Calculations on CaRhGa4 in Cmcm with DFT-r2SCAN yield an interband ε2 (0.5 eV) of 115, an interband ε2 (0.75 eV) of 69, an interband ε2 (1 eV) of 46, an interband ε2 (1.25 eV) of 35, an interband ε2 (1.5 eV) of 27 and an interband ε2 (2 eV) of 21. With DFT-r2SCAN, we obtain for Ni9Ge2As in P4/mmm an interband ε2 (3 eV) of 9.2 and an interband ε2 (5 eV) of 9.0. With DFT-r2SCAN, we obtain for Au3Sb2 in Ibam an interband ε2 (3 eV) of 12 and an interband ε2 (5 eV) of 5.2. With DFT-r2SCAN, we obtain for Ti4Ir3Zn in Fmmm an interband ε2 (3 eV) of 18 and an interband ε2 (5 eV) of 12.